{"formula": "β-Si3N4(0001) (NH2: 6.0 nm⁻², NH: 6.0 nm⁻²)", "case": "etch step (*N)2(*NH)HfF + H2O(g) → (*N)2HfF(OH)···*NH2 (H2O adding across the Hf-N back bond (to *NH); Hf in place of the reacting Si atom; the site also has a dative bond to *NH), 1.50 nm² cell", "xc": "transition-state theory on HSE06-D3(BJ)//r²SCAN+rVV10 with a ωB97M-V cluster correction", "remark": "r2SCAN+rVV10 missed its lab check on barriers", "log10 of the elementary-step rate per free surface site in s⁻¹ from the gas at p = 1 Torr and T = 25 °C": 3.9, "log10 of the elementary-step rate per free surface site in s⁻¹ from the gas at p = 1 Torr and T = 250 °C": 2.8, "log10 of the elementary-step rate per free surface site in s⁻¹ from the gas at p = 1 Torr and T = 600 °C": 2.4, "log10 of the rate constant in s⁻¹ for reaction from the adsorbed state at 25 °C": 4.4, "log10 of the rate constant in s⁻¹ for reaction from the adsorbed state at 250 °C": 8.1, "log10 of the rate constant in s⁻¹ for reaction from the adsorbed state at 600 °C": 10.2}
{"formula": "α-cristobalite SiO2(101) with a single-silanol density of 4.9 × 10^14 cm⁻²", "case": "etch step (*NH)3SiF + H2O(g) → (*NH)2SiF(OH) + *NH2 (H2O breaking the Si-N back bond; NH in place of three of the site's O neighbours), 1.63 nm² cell", "xc": "transition-state theory on RPBE//r²SCAN+rVV10", "remark": "r2SCAN+rVV10 missed its lab check on barriers", "log10 of the gas-surface reaction rate per open site in s⁻¹ at 1 Torr and 25 °C, gas phase as the initial state": -18.0, "log10 of the gas-surface reaction rate per open site in s⁻¹ at 1 Torr and 250 °C, gas phase as the initial state": -9.6, "log10 of the gas-surface reaction rate per open site in s⁻¹ at 1 Torr and 600 °C, gas phase as the initial state": -5.0, "log10 of the rate constant (s⁻¹) from the adsorbed state at 25 °C": -12.3, "log10 of the rate constant (s⁻¹) from the adsorbed state at 250 °C": -1.9, "log10 of the rate constant (s⁻¹) from the adsorbed state at 600 °C": 3.6}
{"formula": "H-terminated 4H-SiC(000-1) (except at the reaction site)", "case": "reaction H(g) + CH3* → CH4(g) (abstraction by a radical) at a surface C atom, a neighbouring C bears H, 0.98 nm² cell", "xc": "transition-state theory on RPBE//r²SCAN+rVV10", "remark": "r2SCAN+rVV10 missed its lab check on barriers", "common logarithm of the reaction rate in s⁻¹ per open site under 1 Torr of reactant gas at 1100 °C": 1.7, "common logarithm of the reaction rate in s⁻¹ per open site under 1 Torr of reactant gas at 1350 °C": 2.3, "common logarithm of the reaction rate in s⁻¹ per open site under 1 Torr of reactant gas at 1600 °C": 2.8}
{"formula": "clean Si(001)-(2×1) with the top three layers replaced by Ge", "case": "reaction Si2H6(g) → SiH3* + SiH3* (dissociative adsorption; the two halves go to the two atoms of one dimer) at whichever two nearby dimer atoms give the lowest path (bare Ge and bare Ge), 2.36 nm² cell", "xc": "transition-state theory on HSE06-D3(BJ)//r²SCAN+rVV10", "remark": "r2SCAN+rVV10 missed its lab check on barriers", "common logarithm of the barrier-crossing frequency per free site, in s⁻¹, from the gas at 1 Torr and 400 °C": -0.8, "common logarithm of the barrier-crossing frequency per free site, in s⁻¹, from the gas at 1 Torr and 600 °C": -0.2, "common logarithm of the barrier-crossing frequency per free site, in s⁻¹, from the gas at 1 Torr and 800 °C": 0.3, "common logarithm of the barrier-crossing frequency per free site, in s⁻¹, from the gas at 1 Torr and 1000 °C": 0.7, "log10 of the rate constant in s⁻¹ from the adsorbed state at 400 °C": 4.5, "log10 of the rate constant in s⁻¹ from the adsorbed state at 600 °C": 6.2}
{"formula": "Si(100)-(2×1), with one F on each dimer atom", "case": "etch step F2(g) → F (on a further Si) + F (on a further Si and its neighbour Si), with the surface's Si-Si parted (the first reaction of F2 near the C-Si dimer bond of (*Si)2(*SiF)CF; C in place of the reacting Si atom), 1.18 nm² cell", "xc": "transition-state theory on r²SCAN+rVV10", "remark": "this method missed its lab check on barriers; another bond may react more easily", "log10 of the elementary-step rate per free surface site in s⁻¹ from the gas at p = 1 Torr and T = 600 °C": 4.6}
{"formula": "Ge(100)-(2×1):H with one H per dimer atom", "case": "etch step (*Ge)2(*GeH)GeH + HF(g) → (*Ge)2(*GeH)GeF + H2(g) (HF replacing H), 1.28 nm² cell", "xc": "transition-state theory on r²SCAN+rVV10", "remark": "this method missed its lab check on barriers", "log10 of the elementary-step rate per free surface site in s⁻¹ from the gas at p = 1 Torr and T = 25 °C": -15.6, "log10 of the elementary-step rate per free surface site in s⁻¹ from the gas at p = 1 Torr and T = 250 °C": -7.3, "log10 of the elementary-step rate per free surface site in s⁻¹ from the gas at p = 1 Torr and T = 600 °C": -2.7, "log10 of the rate constant in s⁻¹ for reaction from the adsorbed state at 25 °C": -10.3, "log10 of the rate constant in s⁻¹ for reaction from the adsorbed state at 250 °C": -0.5}